crystal & space group & system & theory & remark & result \\
\hline
AsP & - & Ge at the As position (Ge_{As}) in a sheet, 12.5% Ge & HSEsol & - & calculated energy gap between occupied and unoccupied states 1.108 eV; net magnetic moment of the simulation cell (spin only) 1 μB; largest on-site spin moment 0.211 μB \\
Sn2Sr & P-3m1 & Bi at the Sn position (Bi_{Sn}), 1 in 18 & HSE06 & - & calculated energy gap between occupied and unoccupied states 0.000 eV \\
CdHg3Se4 & I-42m & Bi substituting for Se, 1 in 16 & r2SCAN & doubtful: the moment doesn't fit the electron count, so bands are partly filled on this k-mesh & calculated energy gap between occupied and unoccupied states 0.000 eV \\
ordered Cd0.125Hg0.875Te & Cm & Se at the Te position (Se_{Te}) (site 3 of 8), 1 in 24 & HSE06 & - & calculated energy gap between occupied and unoccupied states 0.044 eV \\
ZrRhSb & F-43m & - & HSE06 & - & calculated energy gap between occupied and unoccupied states 1.572 eV \\
Al3As4B3Sb2 & P3m1 & Te at the As position (Te_{As}) (site 2 of 4), 1 in 12 & r2SCAN & - & calculated energy gap between occupied and unoccupied states 0.000 eV \\
ordered In0.25Al0.75As0.375Sb0.625 & R3m & Te at the Sb position (Te_{Sb}) (site 5 of 5), 1 in 15 & GAM & - & calculated energy gap between occupied and unoccupied states 0.000 eV \\
Cd3STe2 & P1 & Sb at the Te position (Sb_{Te}) (site 2 of 4), 1 in 8 & MS-PBEl & - & calculated energy gap between occupied and unoccupied states 0.000 eV \\